Simulation summary

orthorhombic GaBiO₄ (space group No. 65) by r2SCAN -> mass density 8.021 g/cm³, mean nearest-neighbor separation 2.004 Å, unit-cell parameter a 6.566 Å, unit-cell edge length b 6.696 Å, unit-cell parameter c 3.227 Å, average distance from the Ga site to its 6 nearest neighbors 2.002 Å
IrNiCuAl (space group F-43m) by HSE06 -> formation energy -0.45 eV per atom
Sc2HfInC (space group P4/mmm), +1.5% uniaxial strain along [110], other dimensions held by r2SCAN -> lowest zone-center optical phonon frequency (negative if imaginary) 115.8 1/cm
NbW3 (space group P4/mmm) by HISS -> elastic tensor component C13 192.1 GPa, elastic tensor component C33 528.8 GPa, elastic tensor component C44 109.6 GPa, isotropic Poisson ratio (VRH) 0.314, longitudinal acoustic velocity (polycrystalline average) 5.372 km s⁻¹, polycrystalline transverse sound velocity 2.797 km s⁻¹